DFT results

| crystal | symmetry | case | theory | result |
|---|---|---|---|---|
| rhombohedral ordered Mg0.5Cd0.5Se | R3m, No. 160 | constrained to the MgZnSe2 lattice | PBEsol | lowest optical phonon frequency at Γ (imaginary shown as negative) 13.33 cm⁻¹ |
| monoclinic CsAuBr2Cl | Cm, No. 8 | under biaxial strain of +2% in the (100) plane, other dimensions fixed | PBEsol | hole eff. mass (directional harmonic avg.) 0.159 m₀; strain energy per atom 2.644 meV atom⁻¹; mean in-plane stress σ∥ (positive = tensile) 0.716 GPa |